Simulation summary

[DFT-PBEsol] CdHgSSe (space group Pmn2_1), neutral sulfur-on-selenium antisite (S_Se), 32-atom supercell, referenced to the pure elements: formation energy = -0.11 eV
[mBEEF] B4RuW (space group P-6m2), substitutional vanadium on the tungsten site, 1 out of 4: density of states within about 0.4 eV of the Fermi level = 0.324 states/eV per atom
[r2SCAN+D3(BJ)] ordered Ta0.75Nb0.25Pt3 (space group Fmm2) (remark: doubtful: it includes the strain energy of another functional's geometry): energy of mixing from TaPt3 and NbPt3 in the Pmmn structure = -0.089 meV/atom
[DFT (r2SCAN)] Al4NiY (space group P2_1/m), neutral yttrium monovacancy (V_Y), 24-atom supercell, referenced to the pure elements: formation energy = 3.44 eV
[hybrid DFT (HSE06)] monoclinic Gd2O3 (space group C2/m), substitutional lanthanum on the gadolinium site (La_Gd) (site 2 of 3), 1 out of 12 (remark: doubtful: it includes the strain energy of another functional's geometry): substitution energy = 0.14 eV
[hybrid DFT (HSE06)] Pa (space group I4/mmm), yttrium at a substitutional site (Y_Pa), 1 out of 32: density of states within about 0.4 eV of the Fermi level = 1.398 states/eV per atom
[r2SCAN+D3(BJ)] Ag5Al7 (space group Pm), neutral silver monovacancy (V_Ag) (site 2 of 5), 24-atom host supercell, Al-rich regime: formation energy = 0.75 eV
[r2SCAN+rVV10] ordered InSe0.5S0.5 (space group P6_3mc), substitutional tin on the indium site (Sn_In) (site 1 of 4), 1 out of 24: substitution energy = 1.53 eV